Calculations on CaP (P-62m) (at a temperature of 300 K) with r2SCAN yield a κ_L of 8.6 W/mK, an isotopically pure lattice thermal conductivity of 8.7 W/mK, a phonon thermal conductivity κ_ph in grains of size 100 nm of 5.9 W/mK, a lattice component of thermal diffusivity of 5.5 mm²/s, a volumetric heat capacity at constant volume of 1.57 MJ/(m³ K) and an anharmonic phonon line width in % of frequency (heat-capacity-weighted average) of 1.1.

With r2SCAN, we obtain for SrMnPtO6 (P312) a single-axis rms displacement u_rms (Sr, 0 K) of 0.043 Å, a single-axis rms displacement u_rms (Mn, 0 K) of 0.038 Å, a single-axis rms displacement u_rms (Pt, 0 K) of 0.028 Å and a single-axis rms displacement u_rms (O, 0 K) of 0.057 Å.

With r2SCAN, we obtain for Cs3B6H12Se4Br (P63mc) a 298 K rms displacement ⟨u_c²⟩^(1/2) of cesium atoms of 0.164 Å, a square root of the mean-square displacement (MSD) of Cs along an axis normal to c at 298 K of 0.186 Å, a 298 K rms displacement ⟨u_c²⟩^(1/2) of boron atoms of 0.157 Å, a square root of the mean-square displacement (MSD) of B along an axis normal to c at 298 K of 0.162 Å, a 298 K rms displacement ⟨u_c²⟩^(1/2) of hydrogen atoms of 0.222 Å and a square root of the mean-square displacement (MSD) of H along an axis normal to c at 298 K of 0.226 Å.

Calculations on hole carriers in ordered Sr0.75Ca0.25S (Cmmm) with r2SCAN with spin–orbit coupling yield a Seebeck coefficient S at T = 600 K and doping concentration 1e+18 cm⁻³ of 660 μV/K, a Seebeck coefficient S at T = 600 K and doping concentration 1e+19 cm⁻³ of 462 μV/K, a Seebeck coefficient S at T = 600 K and doping concentration 1e+20 cm⁻³ of 272 μV/K and a Seebeck coefficient S at T = 600 K and doping concentration 1e+21 cm⁻³ of 120 μV/K.